We ran DFT-PBEsol on WTi3Si4 (Pmm2) and found that its formation energy per atom is -0.47 eV/atom.
We ran DFT-PBEsol on CsAuS (Cmcm, No. 63) and found that its formation energy per atom is -0.77 eV/atom.
When Al3PAsSb (Cm, No. 8) is calculated with DFT (LDA), the formation energy per atom is -0.39 eV/atom.
We ran SCAN+rVV10 on Mg2SnGeAs2P2 (C2) and found that its formation energy per atom is -0.35 eV/atom.
We ran PET-OMAD-S (machine-learned potential) on Ta2NbV3 (R-3m, No. 166) and found that its formation energy per atom is 0.00 eV/atom.
We ran r2SCAN+D3(BJ)-ATM on Ag2LuGaSe2Te2 (C2, No. 5) and found that its formation energy per atom is -0.68 eV/atom.
When AgTaF6 (R-3m, No. 166) is calculated with DFT-PBEsol, the formation energy per atom is -2.65 eV/atom.
When Li2SnMg2Te4 (C2/m, No. 12) is calculated with DFT-r2SCAN, the formation energy per atom is -0.79 eV/atom.
We ran OFR2 on TaTi2Ru3 (P4/mmm, No. 123) and found that its formation energy per atom is -0.63 eV/atom.
We ran DFT-PBEsol on Mg3BN3 (P4/mmm) and found that its formation energy per atom is -0.90 eV/atom.
We ran r2SCAN+D3(BJ) on La2InGe (P4/mmm) and found that its formation energy per atom is -0.74 eV/atom.
We ran r2SCAN+SOC on HfVGa (Imma, No. 74) and found that its formation energy per atom is -0.38 eV/atom.
When In4Co4BiSb3 (P-43m) is calculated with DFT-PBEsol, the formation energy per atom is -0.01 eV/atom.
When MnCoIrSn (Pmmm, No. 47) is calculated with MACE-MPA-0 (machine-learned potential), the formation energy per atom is -0.09 eV/atom.
When Sr3STe2 (P-3m1, No. 164) is calculated with DFT-r2SCAN, the formation energy per atom is -2.15 eV/atom.
When ZrCo2BSi (I4mm, No. 107) is calculated with r2SCAN+rVV10, the formation energy per atom is -0.68 eV/atom.
We ran DFT-r2SCAN on ScInSe2 (Amm2, No. 38) and found that its formation energy per atom is -1.15 eV/atom.
We ran DFT-PBEsol on CuSc3N2S2 (P-4m2, No. 115) and found that its formation energy per atom is -1.42 eV/atom.
When HgSbOSe (C2, No. 5) is calculated with DFT-r2SCAN, the formation energy per atom is -0.62 eV/atom.
We ran r2SCAN+SOC on Pt5Ag (Cmmm, No. 65) (remark: doubtful: it includes the strain energy of another functional's geometry) and found that its formation energy per atom is 0.02 eV/atom.
We ran DFT-PBEsol on Ti4Cu (I4/mmm, No. 139) and found that its formation energy per atom is -0.05 eV/atom.
When Ti2Sn2PtS10 (P-3m1, No. 164) is calculated with r2SCAN+rVV10, the formation energy per atom is -0.96 eV/atom.
When ZrSc2Pt3Pd3In3 (Imm2, No. 44) is calculated with DFT-r2SCAN, the formation energy per atom is -0.95 eV/atom.
When PdTeO4 (C2/c) is calculated with DFT-PBEsol, the formation energy per atom is -0.65 eV/atom.